Computed values

According to r2SCAN meta-GGA, TiW2 in P-3m1, trigonal (remark: the magnetic order is undecided) has a largest atom-resolved magnetic moment of 0.31 Bohr magnetons, a volume magnetization μ0M of 0.00 T, a magnitude of the spin polarization at the Fermi level of 0.00 % and a FM stabilisation energy against the most favourable competing order of -1 meV per magnetic atom.
As measured, WSi2 (I4/mmm) has a work function of 4.7 eV (300 K). At the r²SCAN+rVV10 level, the (0001) surface of beta-WSi2 shows a workfunction of 4.26 eV.
At the r2SCAN meta-GGA level, the (11-1) surface of Li2AgF4 in C2/c, monoclinic shows a surface energy per unit area of 0.38 J/m2.
At the r2SCAN meta-GGA level, the (101) surface of D022 VAl3 shows a workfunction of 4.37 eV.